We ran LAK with a full core hole on r2SCAN geometries on an O atom (of a hydroxyl; neighbours Ga at 1.90 Å (which has 4 O), Zn at 2.07 Å (5 O); H at 0.978 Å; 0.98 Å from the defect) at interstitial H (charge +1; as a hydroxyl; nearest metals Ga at 2.4 Å, Zn at 2.6 Å, Zn at 2.8 Å, Ga at 2.8 Å and In at 3.0 Å) in amorphous 1:1:2 indium-gallium-zinc oxide (remark: such values missed their lab check; a learned potential made the glass) and found that its defect-induced shift of the same atom's O K-edge onset is 2.32 eV and its ΔE_centroid (O K-edge XAS, relative to the same atom without the defect) is 0.81 eV.
When an O atom (neighbours In at 2.10 Å (which has 5 O), In at 2.15 Å (5 O), In at 2.21 Å (5 O), In at 2.52 Å (6 O); 2.56 Å from the defect) at an O vacancy (charge 0; the missing O was bonded to 3 In; nearest metals In at 1.5 Å, In at 2.1 Å, In at 2.5 Å, Zn at 2.8 Å and Zn at 3.3 Å) in amorphous 4:2:3 indium-gallium-zinc oxide is calculated with r2SCAN with half a core hole (remark: such values missed their lab check; a learned potential made the glass), the defect-induced shift of the same atom's O K-edge onset is -0.56 eV and the ΔE_centroid (O K-edge XAS, relative to the same atom without the defect) is -0.15 eV.